## ScMo2C (space group I4/mmm)
the learned potential PET-MAD, at its own relaxed structure and not DFT's results
V (MLIP-relaxed): 14.63 Å3/atom
formation energy ΔEf predicted by a machine-learned interatomic potential (MLIP) for its own relaxed structure: -0.349 eV per atom
energy above hull after MLIP-only relaxation: -18 meV/atom